First-principles data

AuBiTe2 in R-3m by PET-OMat-S (machine-learned potential) → lowest optical-branch frequency at the BZ center (negative for an imaginary mode) 35.67 cm^-1
Mo4TaW3 in Pmmm, (100) biaxial strain, ε = +1.5% by PET-OMat-S (machine-learned potential) → lowest optical-branch frequency at the BZ center (negative for an imaginary mode) 95.45 cm^-1